Calculated properties

Q: What does r2SCAN meta-GGA give for an O atom (bonded to 1 In and 2 Ga; 2.90 Å from the defect) at interstitial H (charge +1; as a hydroxyl; nearest metals Zn at 2.4 Å, In at 2.6 Å, In at 2.9 Å, In at 3.1 Å and Ga at 3.2 Å) in low-density non-crystalline InGaZnO4 (mass density 5.24 g/cm³) (remark: not checked against measurements; a learned potential made the glass; without the cell's charged background, about 0.2 eV higher per unit of positive charge; with the core hole its sign may differ)?
A: The ΔEB(O 1s, initial state) with respect to the pristine-film O average is 0.34 eV and the change in the atom's initial-state O 1s binding energy on introducing the defect is 0.09 eV.